{"formula": "Ga3Al3As3SbP2", "sg": "P31m", "xc": "PBEsol0", "remark": "doubtful: it includes the strain energy of another functional's geometry", "enthalpy of mixing ΔH_mix from the P3m1 end members GaAlAsSb and GaAlAsP [meV/atom]": -5.570}